Calculated properties

r2SCAN on HSE06 geometries predicts that a cadmium substitutional on indium (Cd_{In}) in c-In2O3 (charge +1, spin 1, on the In site with 6 O at a mean 2.19 Å, about C2 symmetry, nucleus: O with 3 In at 2.16 to 2.19 Å and 1 Cd at 2.25 Å, 2.84 Å from the atom with the most spin, mean of 2 alike) (remark: a lower, rearranged state exists) has a quadrupole coupling eQVzz/h of ¹⁷O of -2.61 MHz and a net spin on the atom (in its Voronoi cell) of 0.142 electrons.